Calculated properties

cubic PtAl2 in Fm-3m, vacancy-mediated Al self-diffusion jump, jump vector (0, 0, 0.5) in fractional coordinates, jump length 2.95 Å | DFT-r2SCAN (remark: not checked against measurements) | energy barrier 1.05 eV
cubic Cu in Fm-3m, exchange of a solute W atom with a neighboring Cu vacancy, jump vector (0, 0.5, 0.5) in fractional coordinates, jump length 2.53 Å | DFT-PBEsol (remark: not checked against measurements) | energy barrier 0.85 eV
orthorhombic Ni5Al3 in Cmmm, vacancy-mediated Al self-diffusion jump, 2b-to-4j atomic jump on the aluminum sublattice, length 2.78 Å, vector (0, -0.28, 0.5) in units of the cell vectors, axes chosen so that a < b | DFT-PBEsol (remark: not checked against measurements) | energy barrier 1.03 eV | energy barrier of the reverse jump 1.50 eV
cubic Mo in Im-3m, exchange of a solute Ga atom with a neighboring Mo vacancy, jump vector (0.5, 0.5, 0.5) in fractional coordinates, jump length 2.73 Å | DFT-r2SCAN (remark: not checked against measurements) | energy barrier 0.44 eV
cubic Au in Fm-3m, exchange of a solute Ru atom with a neighboring Au vacancy, jump vector (0, 0.5, 0.5) in fractional coordinates, jump length 2.92 Å | DFT-PBEsol (remark: not checked against measurements; sensitive to the k-points; not relaxed in its magnetic state; may depend on the cell's size) | energy barrier 1.34 eV
cubic Al in Fm-3m, exchange of a solute Co atom with a neighboring Al vacancy, jump vector (0, 0.5, 0.5) in fractional coordinates, jump length 2.83 Å | DFT-r2SCAN (remark: not checked against measurements) | energy barrier 1.19 eV
Ag in Fm-3m, jump of one solute Zr atom into a neighboring Ag vacancy, 2.9 Å jump with fractional vector 0, 0.5, 0.5 | RPBE (remark: not checked against measurements; may depend on the cell's size) | energy barrier 0.54 eV
cubic W in Im-3m, exchange of a solute Co atom with a neighboring W vacancy, jump vector (0.5, 0.5, 0.5) in fractional coordinates, jump length 2.74 Å | RPBE (remark: not checked against measurements) | energy barrier 0.76 eV